1. F_O in low-density a-InGaZnO4 (4.75 g/cm³), at an O site originally bonded to Ga at 1.83 Å, Ga at 1.85 Å, Zn at 1.90 Å: DFT-r2SCAN (remark: a learned potential made the glass; not checked against measurements; one site in one model) Fermi level, counted upwards from the conduction band minimum, at which the ion takes two electrons and parts into a neutral O vacancy and a distant ion (charge +1) 0.64 eV